## rhombohedral Ti3HfCP3 (R3m)
revPBE results
density of states within about 0.2 eV of the Fermi level: 0.490 states/eV per atom

## ZrMoN2 (P-3m1)
r2SCAN+rVV10 results
density of states within about 0.2 eV of the Fermi level: 0.279 states/eV per atom
mean Fermi velocity: 3.819 10⁵ m/s

## BiVSe4 (Cm)
SCAN results
density of states within about 0.2 eV of the Fermi level: 0.392 states/eV per atom

## monoclinic NbMo3As4 (Pm), +1% biaxial strain in the (001) plane
optB86b-vdW results
density of states within about 0.2 eV of the Fermi level: 0.565 states/eV per atom

## PbGeCTe, sheet, +1% biaxial strain in its plane
DFT (PBEsol) results
density of states within about 0.2 eV of the Fermi level: 0.227 states/eV per atom
energy relative to the unstrained cell: 3.438 meV/atom
mean in-plane stress, positive in tension: 2.364 N/m

## tetragonal V3C2F (P-4m2), +2.4% biaxial strain in the (001) plane
r2SCAN meta-GGA results
density of states within about 0.2 eV of the Fermi level: 0.605 states/eV per atom
spin polarisation near the Fermi level: 17.21 %
largest spin moment on one atom: 1.329 μB

## TaNbSe5 (Pm)
RPBE results
density of states within about 0.2 eV of the Fermi level: 0.590 states/eV per atom

## monoclinic Ni3Cu3Sn2 (Pm), at 6 GPa
DFT (PBE) results
density of states within about 0.2 eV of the Fermi level: 0.489 states/eV per atom

## B2 IrAl (Pm-3m), at 8 GPa
revTPSS results
density of states within about 0.2 eV of the Fermi level: 0.203 states/eV per atom
mean Fermi velocity: 4.238 10⁵ m/s

## tetragonal CoAgAl2 (P4/mmm), -3% biaxial strain in the (001) plane, other dimensions held
r2SCAN meta-GGA results
density of states within about 0.2 eV of the Fermi level: 0.242 states/eV per atom
mean Fermi velocity: 7.992 10⁵ m/s
spin polarisation near the Fermi level: 28.82 %
largest spin moment on one atom: 0.601 μB

## cubic Co2FeGa (Fm-3m)
DFT (PBEsol) results
density of states within about 0.2 eV of the Fermi level: 0.292 states/eV per atom
mean Fermi velocity: 5.829 10⁵ m/s
spin polarisation near the Fermi level: 48.55 %
shear modulus (Hill average): 97.54 GPa
Young's modulus (Hill average): 254.3 GPa
elastic constant C11: 285.3 GPa

## CoTe (P63/mmc), at 2 GPa
DFT (PBE) results
density of states within about 0.2 eV of the Fermi level: 0.808 states/eV per atom
mean Fermi velocity: 3.562 10⁵ m/s

## cubic CoFe (Pm-3m)
DFT (PBE) results
density of states within about 0.2 eV of the Fermi level: 0.696 states/eV per atom
mean Fermi velocity: 3.545 10⁵ m/s
spin polarisation near the Fermi level: -58.35 %
shear modulus (Hill average): 93.90 GPa
Young's modulus (Hill average): 242.2 GPa
elastic constant C11: 266.1 GPa

## FeNiO4, sheet
DFT-LDA results
density of states within about 0.2 eV of the Fermi level: 0.375 states/eV per atom
spin polarisation near the Fermi level: -99.92 %
largest spin moment on one atom: 1.797 μB

## hexagonal CuCd4As3 (P-6m2), at 2 GPa
revPBE results
density of states within about 0.2 eV of the Fermi level: 0.326 states/eV per atom

## rhombohedral Sc (R-3m)
DFT (PBE) results
density of states within about 0.2 eV of the Fermi level: 1.972 states/eV per atom
mean Fermi velocity: 1.985 10⁵ m/s
energy relative to the hcp structure: 14.11 meV/atom

## fcc Cu, at 6 GPa
DFT-LDA results
density of states within about 0.2 eV of the Fermi level: 0.283 states/eV per atom
mean Fermi velocity: 11.20 10⁵ m/s

## Li3N-type Na3N
DFT (PBE) results
remark: doubtful
density of states within about 0.2 eV of the Fermi level: 0.103 states/eV per atom

## orthorhombic GaAlNAs (Pmm2), +1.5% uniaxial strain along [100]
PW91 results
remark: doubtful
density of states within about 0.2 eV of the Fermi level: 0.103 states/eV per atom

## orthorhombic MgCuSSe (Pmm2)
DFT (PBE) results
density of states within about 0.2 eV of the Fermi level: 0.699 states/eV per atom
mean Fermi velocity: 2.895 10⁵ m/s

## orthorhombic FePtNi2 (Pmmm), +1.6% biaxial strain in the (001) plane, other dimensions held
WC results
density of states within about 0.2 eV of the Fermi level: 1.109 states/eV per atom
mean Fermi velocity: 2.592 10⁵ m/s
spin polarisation near the Fermi level: -58.24 %
largest spin moment on one atom: 2.837 μB

## orthorhombic HfNiSi2 (Pmn21)
rSCAN results
density of states within about 0.2 eV of the Fermi level: 0.256 states/eV per atom

## trigonal AsAlN2 (P3m1), on the lattice of InAlN2
DFT (PBEsol) results
density of states within about 0.2 eV of the Fermi level: 0.250 states/eV per atom

## cubic LiAg2Cd (Fm-3m)
r2SCAN meta-GGA results
density of states within about 0.2 eV of the Fermi level: 0.296 states/eV per atom
mean Fermi velocity: 12.08 10⁵ m/s